formula & space group & case & method & remark & apparent carrier concentration from the magnitude of the mean Hall coefficient at 295 K [×10²² cm⁻³] & Hall mobility per nm of mean free path at 295 K [cm²/Vs] \\
\hline
hexagonal Hf₅Ir₃ & P6₃/mcm & r2SCAN structure & HSE06 + Boltzmann transport with a constant mean free path & the same calculation in r2SCAN missed its lab check; so anisotropic that a polycrystal's value can lie far from the mean & 0.861 & 3.18 \\
luberoite (Pt₅Se₄) & - & r2SCAN structure, axes b < a < c & r2SCAN + Boltzmann transport with a constant mean free path & this method missed its lab check; the bands' parts of the mean Hall coefficient nearly cancel, so unequal scattering could change even its sign & 2.34 & 1.12 \\